* gas-phase reaction InMe2(dmp) + NH3 → InMe(NH2)(dmp) + CH4, dmp: 3-dimethylaminopropyl: CCSD(T)//PBE0-D3(BJ) (remark: not checked against measurements; the barrier from the reactants' complex may be much higher) activation enthalpy at 298 K (one step, from separated reactants) 102.8 kJ/mol